First-principles data

When Er$_{3}$Co$_{2}$Si$_{2}$ (Pbcm) is calculated with PBE, the formation energy is -0.67 eV atom⁻¹.

Experiment gives GaP (cubic, F-43m) a formation enthalpy of -102 kJ/mol, or -0.529 eV/atom. When 2H-gallium phosphide is calculated with PBE, the formation energy is -0.41 eV atom⁻¹.

When ordered In$_{0.5}$GaAl$_{0.5}$O$_{3}$ (R3) is calculated with PBE (remark: doubtful: it includes the strain energy of another functional's geometry), the formation energy is -1.98 eV atom⁻¹.

When Sn3TiS4Se4 (P3m1) is calculated with PBE (remark: doubtful: it includes the strain energy of another functional's geometry), the formation energy is -0.50 eV atom⁻¹.

When RuNi$_{2}$Cu (Cmmm) is calculated with MACE-MPA-0 (machine-learned potential), the formation energy is 0.13 eV atom⁻¹.

When ordered RbGe$_{0.5}$Sn$_{0.5}$I$_{0.5}$Br$_{2.5}$ (Pmmm) is calculated with PBEsol, the formation energy is -1.22 eV atom⁻¹.

When ordered Zr$_{0.4}$Hf$_{0.6}$N (I4/mmm) is calculated with PBEsol, the formation energy is -1.98 eV atom⁻¹.

We ran r2SCAN+D3(BJ) on ordered In$_{0.5}$Ga$_{0.5}$Se (P-6m2) (remark: doubtful: it includes the strain energy of another functional's geometry) and found that its formation energy is -0.66 eV atom⁻¹.

When InAlO$_{3}$ (C2/m) is calculated with PBEsol (remark: doubtful: it includes the strain energy of another functional's geometry), the formation energy is -2.18 eV atom⁻¹.

Measurements on CuBr (F-43m) find a formation enthalpy of -104.6 kJ/mol (298 K). We ran MS2 on γ-copper(I) bromide (F-43m) and found that its formation energy is -0.16 eV atom⁻¹.

We ran MACE-MPA-0 (machine-learned potential) on Ba3CaAs2O (P4/mmm) and found that its formation energy is -1.32 eV atom⁻¹.

When PdCoO$_{2}$ delafossite is calculated with PBEsol, the formation energy is -0.95 eV atom⁻¹.

When InGaO$_{3}$ (Cm) is calculated with LDA (remark: doubtful: it includes the strain energy of another functional's geometry), the formation energy is -1.95 eV atom⁻¹.

We ran LAK on Hf$_{2}$Ru$_{2}$VN$_{5}$ (I4/mmm) (remark: doubtful: it includes the strain energy of another functional's geometry) and found that its formation energy is -0.82 eV atom⁻¹.

We ran PBE+U on GdFeAl (Amm2) and found that its formation energy is -0.25 eV atom⁻¹.

When Li$_{6}$NAs (P-6m2) is calculated with PBEsol, the formation energy is -0.44 eV atom⁻¹.

We ran PBE+D3(BJ) on copper gallium oxide (P3m1) and found that its formation energy is -1.04 eV atom⁻¹.

We ran PBE on LiZnC$_{12}$ (P6/mmm) (remark: doubtful: it relaxed to a cell whose proportions differ from the given one's by over 8%) and found that its formation energy is -0.04 eV atom⁻¹.

When Zn3SSeTe (#156) is calculated with SevenNet-0 (machine-learned potential), the formation energy is -0.63 eV atom⁻¹.

We ran MACE-MPA-0 (machine-learned potential) on PtPdSi (I-4m2) (remark: doubtful) and found that its formation energy is -0.70 eV atom⁻¹.

We ran AM05 on Ir4GeSi3 (Pm) (remark: doubtful: it includes the strain energy of another functional's geometry) and found that its formation energy is -0.62 eV atom⁻¹.

When Zr$_{3}$S$_{2}$Se$_{2}$Te$_{2}$ (C2/m) is calculated with r2SCAN+rVV10 (remark: doubtful: it includes the strain energy of another functional's geometry), the formation energy is -1.48 eV atom⁻¹.

Experimentally, PbTiO3 (P4mm) has a formation enthalpy of -1195 kJ/mol (298 K). When tetragonal perovskite lead titanate is calculated with PBE, the formation energy is -2.34 eV atom⁻¹.

We ran PBE+D3 on AgIn$_{2}$S$_{4}$ (I4/mmm) (remark: doubtful: it includes the strain energy of another functional's geometry) and found that its formation energy is -0.01 eV atom⁻¹.